Task: estimate the DFT (r2SCAN) result for a Ga atom (bonded to 5 O; 3.23 Å from the defect) at interstitial H (charge -1; as a hydroxyl; nearest metals Ga at 2.4 Å, Ga at 2.4 Å, Zn at 2.6 Å, Ga at 3.2 Å and Ga at 3.3 Å) in a-InGaZnO4 cooled at a rate of 3 × 10¹² K/s (remark: such values missed their lab check; a learned potential made the glass; it may ionize in a larger cell; metals trap two of the electrons, and in HSE06 such forms are almost never as stable as charge +1; the sign means little, as η is near 1).
Answer: quadrupole coupling C_Q of ⁷¹Ga -15.2 MHz and field-gradient asymmetry η 0.95

Task: estimate the DFT (r2SCAN) result for a Ga atom (bonded to 4 O at 1.81 to 1.89 Å) (the higher in coupling of 2 such) in a-GaZnO (Ga:Zn = 1:2) (quenched, defect-free, sample ID 4) (remark: such values missed their lab check; a learned potential made the glass).
Answer: quadrupole coupling C_Q of ⁷¹Ga 15.1 MHz and field-gradient asymmetry η 0.60

Task: estimate the HSE06 on r²SCAN geometries result for a Ga atom (bonded to 4 O at 1.81 to 1.88 Å) in Ga2O3 in the amorphous phase (quenched, defect-free, sample ID 7) (remark: such values missed their lab check; a learned potential made the glass).
Answer: quadrupole coupling C_Q of ⁷¹Ga -21.8 MHz

Task: estimate the DFT (r2SCAN) result for a Ga atom (bonded to 4 O at 1.81 to 1.87 Å) (the higher in coupling of 2 such) in In-Ga-Zn oxide (amorphous, 1:3:2 metal atomic ratio) (quenched, defect-free, sample ID 8) (remark: such values missed their lab check; a learned potential made the glass).
Answer: quadrupole coupling C_Q of ⁷¹Ga 14.9 MHz and field-gradient asymmetry η 0.67

Task: estimate the LAK on r²SCAN geometries result for a Ga atom (with a share of the trapped electrons; neighbours O at 1.82, 1.92 and 2.02 Å; nearest metal Ga at 2.56 Å; 1.54 Å from the defect) at an O vacancy (charge 0; the missing O was bonded to 3 Ga; nearest metals Ga at 1.5 Å, Ga at 1.8 Å, Ga at 2.4 Å, Ga at 2.9 Å and In at 3.6 Å) in a-InGaO (In:Ga = 1:5) (remark: such values missed their lab check; a learned potential made the glass).
Answer: quadrupole coupling C_Q of ⁷¹Ga -23.2 MHz and field-gradient asymmetry η 0.73

Task: estimate the HSE06 on r²SCAN geometries result for a Ga atom (bonded to 4 O; 3.85 Å from the defect) at interstitial H (charge +1; as a hydroxyl; nearest metals Zn at 2.5 Å, Zn at 2.6 Å, Zn at 2.6 Å, Zn at 2.7 Å and Zn at 2.7 Å) in amorphous Ga-Zn oxide (Ga:Zn = 1:5) (remark: such values missed their lab check; a learned potential made the glass; includes a lasting rearrangement of the glass; the sign means little, as η is near 1).
Answer: quadrupole coupling C_Q of ⁷¹Ga 8.8 MHz

Task: estimate the LAK on r²SCAN geometries result for a Ga atom (bonded to 4 O; 3.26 Å from the defect) at an O vacancy holding one H (charge -1; as H on metal; the missing O was bonded to 2 Ga and 1 Zn; nearest metals Zn at 1.7 Å, Ga at 1.7 Å, Ga at 2.1 Å, Zn at 3.4 Å and Ga at 3.5 Å) in a-GaZnO (Ga:Zn = 1:1) (remark: such values missed their lab check; a learned potential made the glass; metals trap two of the electrons).
Answer: quadrupole coupling C_Q of ⁷¹Ga -17.4 MHz

Task: estimate the DFT (r2SCAN) result for a Ga atom (bonded to 4 O; 3.74 Å from the defect) at an O vacancy (charge +2; the missing O was bonded to 2 Ga and 1 Zn; nearest metals Ga at 2.5 Å, Zn at 2.7 Å, Ga at 2.7 Å, Ga at 2.9 Å and Ga at 3.1 Å) in In-Ga-Zn oxide (amorphous, 1:2:1 metal atomic ratio) (remark: such values missed their lab check; a learned potential made the glass).
Answer: quadrupole coupling C_Q of ⁷¹Ga -22.8 MHz and field-gradient asymmetry η 0.66

Q: What does HSE06 on r²SCAN geometries give for a Ga atom (bonded to 5 O at 1.83 to 2.13 Å) in amorphous Ga-Zn oxide (Ga:Zn = 2:1) (defect-free, quenched sample 6) (remark: such values missed their lab check; a learned potential made the glass)?
A: The quadrupole coupling C_Q of ⁷¹Ga is -12.7 MHz.

Q: What does DFT (r2SCAN) give for a Ga atom (bonded to 4 O at 1.86 to 1.89 Å) in amorphous In-Ga oxide (In:Ga = 2:1) (defect-free, quenched sample 7) (remark: such values missed their lab check; a learned potential made the glass)?
A: The quadrupole coupling C_Q of ⁷¹Ga is -15.4 MHz and the field-gradient asymmetry η is 0.69.

Task: estimate the HSE06 on r²SCAN geometries result for a Ga atom (bonded to 4 O; 3.77 Å from the defect) at interstitial H (charge -1; as H on metal; nearest metals In at 1.8 Å, In at 2.1 Å, Zn at 3.0 Å, In at 3.1 Å and In at 3.4 Å) in amorphous In-Ga-Zn oxide (In:Ga:Zn = 4:1:1) (remark: such values missed their lab check; a learned potential made the glass; usually not the lowest form at this charge).
Answer: quadrupole coupling C_Q of ⁷¹Ga 6.9 MHz

Task: estimate the DFT (r2SCAN) result for a Ga atom (bonded to 4 O; to 5 O without the defect; 2.19 Å from the defect) at an O vacancy (charge 0; the missing O was bonded to 1 In and 2 Ga; nearest metals Ga at 1.6 Å, In at 1.7 Å, Ga at 2.2 Å, Zn at 2.9 Å and In at 3.1 Å) in In-Ga-Zn oxide (amorphous, 2:3:1 metal atomic ratio) (remark: such values missed their lab check; a learned potential made the glass).
Answer: quadrupole coupling C_Q of ⁷¹Ga 26.4 MHz and field-gradient asymmetry η 0.25

Q: What does HSE06 on r²SCAN geometries give for a Ga atom (bonded to 5 O at 1.88 to 2.02 Å) (the lower in coupling of 2 such) in a-GaZnO (Ga:Zn = 5:1) (quenched, defect-free, sample ID 8) (remark: such values missed their lab check; a learned potential made the glass)?
A: The quadrupole coupling C_Q of ⁷¹Ga is -17.5 MHz.

Q: What does DFT (r2SCAN) give for a Ga atom (bonded to 5 O; 3.67 Å from the defect) at an O vacancy with one H 3.6 Å away (charge -1; as H on metal; the missing O was bonded to 3 In; the metals nearest to the vacant site are Ga at 1.7 Å, In at 1.7 Å, In at 2.3 Å, In at 3.1 Å and In at 3.1 Å) in In-Ga-Zn oxide (amorphous, 3:1:1 metal atomic ratio) (remark: such values missed their lab check; a learned potential made the glass; it may ionize in a larger cell; metals trap two of the electrons, and in HSE06 such forms are almost never as stable as charge +1; the sign means little, as η is near 1)?
A: The quadrupole coupling C_Q of ⁷¹Ga is -6.6 MHz and the field-gradient asymmetry η is 0.99.

Q: What does DFT (r2SCAN) give for a Ga atom (bonded to 4 O at 1.77 to 1.92 Å) in a-InGaO (In:Ga = 1:2) (quenched, defect-free, sample ID 8) (remark: such values missed their lab check; a learned potential made the glass)?
A: The quadrupole coupling C_Q of ⁷¹Ga is 22.5 MHz and the field-gradient asymmetry η is 0.71.

Task: estimate the DFT (r2SCAN) result for a Ga atom (bonded to 5 O at 1.88 to 2.10 Å) in In-Ga-Zn oxide (amorphous, 1:1:4 metal atomic ratio) (quenched, defect-free, sample ID 6) (remark: such values missed their lab check; a learned potential made the glass).
Answer: quadrupole coupling C_Q of ⁷¹Ga -7.2 MHz and field-gradient asymmetry η 0.54

Q: What does LAK on r²SCAN geometries give for a Ga atom (bonded to 4 O; 3.02 Å from the defect) at interstitial H (charge +1; as a hydroxyl; nearest metals Ga at 2.3 Å, Zn at 2.4 Å, Zn at 2.4 Å, Ga at 2.7 Å and Ga at 3.0 Å) in amorphous In-Ga-Zn oxide (In:Ga:Zn = 1:4:1) (remark: such values missed their lab check; a learned potential made the glass)?
A: The quadrupole coupling C_Q of ⁷¹Ga is -19.3 MHz.

Task: estimate the DFT (r2SCAN) result for a Ga atom (bonded to 5 O; 2.49 Å from the defect) at interstitial H (charge -1; as a hydroxyl; nearest metals Ga at 2.5 Å, In at 2.7 Å, In at 2.9 Å, In at 2.9 Å and In at 3.0 Å) in In-Ga-Zn oxide (amorphous, 3:2:1 metal atomic ratio) (remark: such values missed their lab check; a learned potential made the glass; it may ionize in a larger cell; metals trap two of the electrons, and in HSE06 such forms are almost never as stable as charge +1; includes a lasting rearrangement of the glass).
Answer: quadrupole coupling C_Q of ⁷¹Ga -12.9 MHz and field-gradient asymmetry η 0.27

Task: estimate the DFT (r2SCAN) result for a Ga atom (bonded to 4 O; 3.06 Å from the defect) at interstitial H (charge -1; as a hydroxyl; nearest metals Zn at 2.3 Å, Zn at 2.4 Å, Zn at 2.5 Å, Zn at 2.6 Å and In at 2.8 Å) in amorphous In-Ga-Zn oxide (In:Ga:Zn = 2:1:3) (remark: such values missed their lab check; a learned potential made the glass; metals trap two of the electrons, and in HSE06 such forms are almost never as stable as charge +1; includes a lasting rearrangement of the glass).
Answer: quadrupole coupling C_Q of ⁷¹Ga 13.7 MHz and field-gradient asymmetry η 0.70

Q: What does HSE06 on r²SCAN geometries give for a Ga atom (bonded to 5 O; 3.46 Å from the defect) at an O vacancy with one H 3.2 Å away (charge -1; as H on metal; the missing O was bonded to 4 In; the metals nearest to the vacant site are In at 1.8 Å, In at 1.8 Å, In at 2.4 Å, In at 3.8 Å and In at 3.8 Å) in a-InGaO (In:Ga = 3:1) (remark: such values missed their lab check; a learned potential made the glass; metals trap two of the electrons, and in HSE06 such forms are almost never as stable as charge +1)?
A: The quadrupole coupling C_Q of ⁷¹Ga is 20.7 MHz.

Q: What does HSE06 on r²SCAN geometries give for a Ga atom (bonded to 4 O; 2.69 Å from the defect) at interstitial H (charge +1; as a hydroxyl; nearest metals In at 2.6 Å, Zn at 2.7 Å, In at 2.7 Å, Ga at 2.7 Å and In at 3.0 Å) in In-Ga-Zn oxide (amorphous, 2:1:2 metal atomic ratio) (remark: such values missed their lab check; a learned potential made the glass)?
A: The quadrupole coupling C_Q of ⁷¹Ga is 19.8 MHz.